Cl-for-Si substitution at the (101) twin interface in MnP-type NiSi, Si substitutional site, 2.6 Å off the boundary plane, 1 solute/1.01 nm² / r²SCAN (remark: not checked against measurements) / segregation energy from substitutional solution in the NiSi bulk (negative when the solute is bound) -0.18 eV
one adsorbed Pt atom on a (111)-oriented Rh substrate compressed by 3% along both in-plane directions / transition-state theory on RPBE with PBEsol's prefactor (remark: not checked against measurements) / hop frequency per pathway in the easiest direction at 25 °C 2e+09 s⁻¹ / hop frequency per pathway in the easiest direction at 100 °C 7.5e+09 s⁻¹ / hop frequency per pathway in the easiest direction at 250 °C 3.5e+10 s⁻¹
(0001) LaF3 surface, ligand transfer F* + Zn(C2H5)2 → C2H5* + ZnF(C2H5), which hands C2H5 to a top La atom (originally bonded to 9 F), 1.33 nm² supercell / r2SCAN+rVV10 / C–La interatomic distance in the final state for the intended bonding pair 3.60 angstrom
clean Ir(111), ordered monolayer of the sulfonic acid C18H38O3S (R-SO3H → RSO3* + ½ H2, R = octadecyl), 4.49 molecules/nm², 2 per cell / BEEF-vdW on rev-vdW-DF2 geometries (remark: not checked against measurements; a thicker slab probably binds a little more strongly) / SAM formation energy per molecule vs the unfunctionalized surface and gas-phase precursor (negative if exothermic) -1.61 eV
HfO2 (Pca21), W on Hf's site, charge -1, spin 3/2, about C1 symmetry, nucleus: O with 2 Hf at 2.09 to 2.11 Å and 1 W at 2.13 Å, 2.13 Å from the atom with the most spin / DD-PBE0 on HSE06 geometries (remark: the electron may be partly the host's own) / ¹⁷O hyperfine coupling (A_xx + A_yy + A_zz)/3 1.64 MHz / ¹⁷O anisotropic HFCC A_aniso (A∥ = A_iso + 2A_aniso) 1.55 MHz / quadrupolar coupling constant χ of oxygen-17 2.19 MHz / Voronoi spin population of the atom 0.092 electrons
a-In2O3, O atom (bonded to 4 In; 3.97 Å from the defect) at an O vacancy holding one H (charge +1; as H on metal; the missing O was bonded to 4 In; nearest metals In at 1.9 Å, In at 2.2 Å, In at 2.2 Å, In at 2.7 Å and In at 3.4 Å) / r²SCAN (remark: such values missed their lab check; a learned potential made the glass) / oxygen-17 quadrupolar coupling C_Q -1.04 MHz / EFG asymmetry parameter η 0.72
wurtzite ZnO, Mg_{Zn}–Sn_{Zn}, charge +1, spin 1/2, about Cs symmetry, nucleus: Mg with 4 O at 1.94 to 2.02 Å, part of the defect, 3.3 Å from the atom with the most spin / r2SCAN on HSE06 geometries (remark: probably depends on the cell's size) / C_Q(²⁵Mg) 8.04 MHz / Voronoi spin population of the atom 0.005 electrons
initially bare Ru(10-10), after adsorbing 8.7 F per nm², 0.92 nm² cell / r2SCAN+rVV10 (remark: from a provisional projection; its electronic state is in doubt; r2SCAN+rVV10's magnetism here may be an artefact) / initial-state average ICOHP of the back bonds to Ru left unbroken, for surface Ru that gains 2 added F neighbours -1.64 eV / mean ICOHP per intact Ru–Ru back bond in the modified surface, surface Ru carrying 2 added F -1.45 eV
hexagonal GaN, Mn_{Ga}–Vac_{Ga}, charge -2, spin 3/2, about Cs symmetry, nucleus: Ga with 4 N at 1.92 to 1.96 Å, 3.17 Å from the atom with the most spin, mean of 2 alike / DD-PBE0 on HSE06 geometries (remark: may be spin-contaminated) / nuclear quadrupole coupling constant (NQCC) of gallium-69 15.2 MHz / Voronoi spin population of the atom 0.014 electrons
GaN with Si3N4 films on its polar faces, N vacancy (charge 0; spin moment 1 μB; 5.1 Å into the amorphous Si3N4 from the interface at the Ga face (0001) of GaN; nearest its centre are Si at 1.4 Å, Si at 2.0 Å and N at 2.7 Å) in a stack / PBEsol on HSE06 geometries (remark: atoms' shifts narrowly missed their lab check; one small model of the interface; includes a wider rearrangement of the stack; atoms move off their sites; a lower structure may be missing) / initial-state contribution to the defect-induced Si 2p binding-energy shift of an atom 1.4 Å from the defect's center -0.91 eV / initial-state contribution to the defect-induced Si 2p binding-energy shift of an atom 2.0 Å from the defect's center -1.17 eV / initial-state contribution to the defect-induced N 1s binding-energy shift of an atom 2.7 Å from the defect's center -0.44 eV / defect-induced initial-state N 1s binding-energy shift for one atom 2.8 Å from the defect center (lower-valued of 2 site types at that distance) -1.51 eV / defect-induced initial-state N 1s binding-energy shift for one atom 2.8 Å from the defect center (higher-valued of 2 site types at that distance) -0.12 eV / initial-state contribution to the defect-induced N 1s binding-energy shift of an atom 2.9 Å from the defect's center -0.15 eV
alpha-quartz SiO2 (P3221), B_{Si}–S_{O}, charge +2, spin 1/2, about C1 symmetry, nucleus: Si with 3 O at 1.58 to 1.60 Å and 1 S at 2.36 Å, 2.36 Å from the atom with the most spin / PBEsol on HSE06 geometries (remark: the isotropic part lacks core polarization) / A_iso(²⁹Si) 19.1 MHz / anisotropic ²⁹Si hyperfine constant b (A∥ = a + 2b) 0.62 MHz
amorphous InGaZnO_x (In/Ga/Zn molar ratio 2/1/2), O atom (bonded to 3 In; 3.72 Å from the defect) at an O vacancy (charge +2; the missing O was bonded to 2 In and 1 Zn; nearest metals In at 1.7 Å, In at 2.4 Å, Zn at 2.8 Å, Ga at 3.1 Å and Zn at 3.5 Å) / r²SCAN (remark: such values missed their lab check; a learned potential made the glass) / oxygen-17 quadrupolar coupling C_Q 2.86 MHz / EFG asymmetry parameter η 0.62
bare Si0.5Ge0.5(100) in the p(2×2) buckled-dimer reconstruction, surface Si atom (bonded to 2 Si and Ge, and to C of the adsorbate; 0.4 Å below the adsorbate-free surface's top heavy atom) beside reacted Pt(MeCp)Me3 (split into C8H13Pt (on Ge and Si) and CH3 (on Si)), θ = 0.82 nm⁻² / HSE06 ΔSCF on r2SCAN+rVV10 geometries (remark: its lab check passed, but had no case like this; one random arrangement of the alloy; other products may be lower) / Si 2p3/2 core ionization energy (relative to the vacuum level of the surface with no adsorbate, calibrated using one experimental peak) 104.09 eV / E_B(Si 2p3/2) − E_B(substrate Si 2p3/2) -0.14 eV
MgO (Fm-3m), Au on Mg's site, charge 0, spin 1/2, about D4h symmetry, nucleus: Mg with 6 O at 1.93 to 2.13 Å, 4.3 Å from the atom with the most spin, mean of 2 alike / HSE06 (remark: the isotropic part lacks core polarization) / magnesium-25 hyperfine interaction along the principal axis of weakest coupling 0.59 MHz / magnesium-25 hyperfine interaction along the principal axis of second-strongest coupling 0.59 MHz / largest-magnitude ²⁵Mg A-tensor eigenvalue 0.59 MHz
As dangling bond backed by one each of As, Ga and In, with a NH2 group added, near the interface of Al2O3 on As-terminated In0.5Ga0.5As(001), at a depth of 0.9 Å in In0.5Ga0.5As, measured from interface 1 between its upper As-terminated (001) face and Al2O3 / HSE06 (remark: one site in one model; the carrier is trapped on other atoms nearby; the site was built around H, so may be tight; a lower structure may be missing; the passivant also bonds to other atoms; its depth differs with its charge; not checked against measurements) / binding energy (positive if bound) relative to a free NH2 radical, charge 0 before and after 2.84 eV / NH2 binding energy (positive = bound), free-radical reference, Fermi level at the top of the In0.5Ga0.5As valence band 2.84 eV
amorphous In-Zn oxide (In:Zn = 2:1), Zn atom (bonded to 4 O at 1.92 to 2.04 Å), defect-free, quenched sample 5 / LAK on r2SCAN geometries (remark: such values missed their lab check; a learned potential made the glass) / electric quadrupole interaction constant C_Q(⁶⁷Zn) 18.1 MHz